Within r2SCAN meta-GGA, Cd₅SSe₄ [Immm] is found to have a volume of 22.5 Å³/atom. Within GGA-PBEsol, Nb3IrPt2 [P4/mmm] is found to have a volume of 15.7 Å³/atom. Within GGA-PBEsol, indium orthoarsenate (InAsO₄) [I4₁/amd] is found to have a volume of 12.3 Å³/atom. Within r2SCAN meta-GGA, La₄Hf₂TiO₁₂ [R3̄] is found to have a volume of 13.1 Å³/atom.